Simulation summary

| formula | case | theory | remark | result |
|---|---|---|---|---|
| clean Cu(100) surface after uptake of 3.9 H atoms/nm² | reaction 1/2 H2(g) → H(surface), surface area of 1.01 nm² per cell | RPBE//r2SCAN+rVV10 | r2SCAN+rVV10 missed its lab check | average ΔE of reaction over the coverage range from zero to the present coverage 0.02 eV; incremental reaction energy, averaged from 1.0 per nm² up to this coverage 0.01 eV |
| Ru(0001), with a quarter layer of O in hcp hollows (2×2), after adsorbing 7.9 F per nm² | reaction F(g) → F(surface), 1.01 nm² cell | r2SCAN+rVV10 | this method missed its lab check | average ΔE of reaction over the coverage range from zero to the present coverage -4.01 eV |
| initially bare Al(110), after adsorbing 1.1 I per nm² | reaction 1/2 I2(g) → I(surface), 0.90 nm² cell | RPBE//r2SCAN+rVV10 | r2SCAN+rVV10 missed its lab check | average ΔE of reaction over the coverage range from zero to the present coverage -1.29 eV |
| hydroxyl-terminated monoclinic-phase ZrO2(-111) carrying 4.5 bridging OH groups per nm², after 4.5 OH groups per nm² were each replaced by one Br | reaction OH(surface) + 1/2 Br2(g) → Br(surface) + 1/2 O2(g) + 1/2 H2(g), surface area of 1.33 nm² per cell | rev-vdW-DF2//r2SCAN+rVV10 | not checked against measurements | average ΔE of reaction over the coverage range from zero to the present coverage 1.66 eV |
| restructured bare (010) surface of β-Ga2O3 following adsorption of 5.1 molecules of HF per square nanometer | reaction HF(g) → HF(surface, split or whole), surface area of 1.37 nm² per cell | rev-vdW-DF2//r2SCAN+rVV10 | not checked against measurements; a rebuilt layer, which a real surface needn't reach | average ΔE of reaction over the coverage range from zero to the present coverage -1.78 eV; incremental reaction energy, averaged from 2.9 per nm² up to this coverage -1.58 eV |
| rearranged form of bare monoclinic HfO2(001), after adsorbing 11.4 HCl per nm² | reaction HCl(g) → HCl(surface, split or whole), 1.05 nm² cell | r2SCAN+rVV10 | not checked against measurements; a rebuilt layer, which a real surface needn't reach | average ΔE of reaction over the coverage range from zero to the present coverage -1.32 eV; incremental reaction energy, averaged from 8.5 per nm² up to this coverage -0.77 eV |
| initially bare bixbyite Y2O3(111), after adsorbing 6.2 HCl per nm² | reaction HCl(g) → HCl(surface, split or whole), 1.94 nm² cell | rev-vdW-DF2//r2SCAN+rVV10 | not checked against measurements; a rebuilt layer, which a real surface needn't reach | average ΔE of reaction over the coverage range from zero to the present coverage -1.94 eV; incremental reaction energy, averaged from 4.6 per nm² up to this coverage -0.84 eV |
| Si0.5Ge0.5(100)-(2×1) surface with one Cl on each dimer atom, after F has replaced 6.5 Cl per nm² | reaction Cl(surface) + 1/2 F2(g) → F(surface) + 1/2 Cl2(g), surface area of 1.23 nm² per cell | rev-vdW-DF2//r2SCAN+rVV10 | r2SCAN+rVV10 missed its lab check on metals; a rebuilt layer, which a real surface needn't reach; one random arrangement of the alloy | average ΔE of reaction over the coverage range from zero to the present coverage -2.00 eV |
| initially bare β-Si3N4(10-10), after replacing 4.5 N per nm² by 3 Cl each | reaction N(surface) + 3/2 Cl2(g) → 3 Cl(surface) + 1/2 N2(g), 1.32 nm² cell | rev-vdW-DF2//r2SCAN+rVV10 | not checked against measurements; a rebuilt layer, which a real surface needn't reach | average ΔE of reaction over the coverage range from zero to the present coverage -5.59 eV |
| AlN(10-10), with one NH2 on each top Al and one H on each top N, after replacing 4.3 NH2 per nm² by Cl | reaction NH2(surface) + 1/2 Cl2(g) → Cl(surface) + 1/2 N2(g) + H2(g), surface area of 0.93 nm² per cell | rev-vdW-DF2//r2SCAN+rVV10 | not checked against measurements | average ΔE of reaction over the coverage range from zero to the present coverage -0.96 eV |
| rearranged form of bare C54-TiSi2(001), after adsorbing 7.7 Cl per nm² | reaction 1/2 Cl2(g) → Cl(surface), surface area of 1.57 nm² per cell | rev-vdW-DF2//r2SCAN+rVV10 | not checked against measurements; a rebuilt layer, which a real surface needn't reach | average ΔE of reaction over the coverage range from zero to the present coverage -2.34 eV; incremental reaction energy, averaged from 5.1 per nm² up to this coverage -1.67 eV |
| N-adsorbed Ge(100) (θ = 12.5 N/nm², clean starting surface: p(2×2), buckled dimers) | reaction 1/2 N2(g) → N(surface), surface area of 1.28 nm² per cell | RPBE//r2SCAN+rVV10 | r2SCAN+rVV10 missed its lab check on metals; a rebuilt layer, which a real surface needn't reach | average ΔE of reaction over the coverage range from zero to the present coverage 0.47 eV; incremental reaction energy, averaged from 9.4 per nm² up to this coverage 0.24 eV |